monoclinic O2Zr (P21/c, no. 14), defect pair of substitutional Mg on the Zr site and substitutional Cl on the O site, charge -2, spin 1/2, on the O site with 3 Zr at a mean 2.09 Å, about C1 symmetry, nucleus: Zr with 7 O at 2.04 to 2.30 Å, 5.63 Å from the atom with the most spin / HSE06 (remark: not checked against measurements) / ⁹¹Zr nuclear quadrupole coupling constant (NQCC): -24.7 MHz / η_EFG: 0.10